DFT results

formula; symmetry; case; method; result
ZrIrPdAl; F-43m; -; mBEEF; formation energy -1.0 eV/atom
ZrRuNiSi2; I-4m2; -; HISS; volume 14 Å³/atom
HfTi2C; Cmmm; at the lattice parameters of HfTi2O; LDA; "density of states within about 0.2 eV of the Fermi level 0.831 states/eV per atom; mean Fermi velocity 2.987 10⁵ m/s"
ordered Ta0.5Nb2.5N5; Cm; -; PET-OMat-S (machine-learned potential); volume 13 Å³/atom